Benchmark for pyrite-type CoTe2

### Lattice constant a
| source | value | notes |
|---|---|---|
| rev-vdW-DF2 | 6.282 Å | calculated |
| PBEsol | 6.204 Å | calculated |
| PBE | 6.332 Å | calculated |
| r2SCAN | 6.288 Å | calculated |
| lab | 6.318 Å | pyrite, synthesized under high pressure |